fluorinated m-HfO2(-111) at a coverage of 18.3 F atoms nm⁻², surface Hf atom (bonded to 3 O and 4 F, and to O of the adsorbate; 2.2 Å below the adsorbate-free surface's top heavy atom) beside intact adsorbed W(CO)6, 0.76 nm⁻² coverage by HSE06 ΔSCF on r²SCAN+rVV10 geometries (remark: its lab check passed, but had no case like this; the surface is metastable, as it has a lower form; its calibration, in a metal, may not carry over; a bond of the surface opens; less sure, as electrons probably drifted into a level that the hole pulls down; less sure for a transition metal in a compound) -> Hf 4f7/2 core-level binding energy (CLBE, from the surface's pre-adsorption vacuum level, aligned to one measured peak) 24.90 eV